Calculated properties

| Formula | Symmetry | System | measured | Theory | Remark | Ionization energy [eV] |
|---|---|---|---|---|---|---|
| rutile O2Sn | - | (001) face, 8.0 Å film | O2Sn (P42/mnm): ionisation energy = 8.6 eV | HSE06@PBE | - | 7.85 |
| ordered ZnS0.5Se0.5 | #160 | (11-20) face, 7.8 Å film | - | LDA | - | 6.07 |
| monoclinic GaAlO3 | C2/m | (100) surface, 5.8 Å film | - | PBE | - | 6.84 |
| CdMgS2 | P3m1 | (11-20) surface, 4.1 Å film | - | LDA | - | 6.73 |
| beta-GaInO3 | - | (100) face, 19.4 Å film | - | PBE | - | 6.63 |
| orthorhombic ZnGeN2 | Pna21 | (100) surface, 8.3 Å film | - | PBE | - | 5.51 |
| ordered Sn0.5Si0.5O2 | #113 | (100) face, 9.1 Å film | - | HSE06@PBE | - | 8.78 |
| α-SSn | #62 | (010) face, 4.0 Å film | SSn (Pnma): ionisation energy = 4.71 eV (single crystal, 300 K, XPS) | HSE06@PBE | - | 5.50 |
| BaZrPCl | - | sheet | - | PBEsol | doubtful | 3.88 |
| CGeSi2 | #156 | (11-20) face, 6.8 Å film | - | PBEsol | - | 4.48 |
| InO3Sc | #12 | (001) face, 13.1 Å film | - | PBE | - | 6.48 |
| Sb2Se2Te | R3m | sheet, 3 layers | - | LAK | doubtful | 5.37 |